First-principles data

Experimentally, GdAlO3 (perovskite, Pnma) has a density of 7.44 g/cm³. With r2SCAN, we obtain for GdAlO3 [Pnma, #62] a ρ of 6.00 g/cc, a ΔE vs. competing phases of 135 meV per atom and an atomization energy per atom of 6.67 eV atom⁻¹.
With r2SCAN, we obtain for Li2Zr5O2 [R3m] a magnetic moment per atom of 0.00 μB/atom.
With r2SCAN, we obtain for CdMnHf2O7 [Cmcm, #63] a maximum local moment m_max of 2.49 Bohr magnetons, a magnetic polarization J of 0.29 T and a magnetic energy difference ΔE = E_other − EFM (lowest-energy other order) of 1 meV per magnetic atom.
Calculations on Ba2PdGeO6 [Fm-3m, #225] with r2SCAN+rVV10 yield a cell volume per atom of 12.5 A^3/atom.
Calculations on the (010) surface plane of Ca2C3 [C2/m, #12] with r2SCAN+rVV10 yield an ionization potential of 3.25 eV.
Calculations on the (101) surface plane of LuCu [Cmcm, #63] with r2SCAN yield an E_surf of 1.33 J m⁻².
Calculations on MgHPO3·H2O [Ama2, #40] with r2SCAN+U+rVV10 yield a cell volume per atom of 9.7 A^3/atom.
Calculations on In23TcAs7Te24Se [Cm] with r2SCAN+rVV10 yield a magnetic moment per atom of 0.00 μB/atom.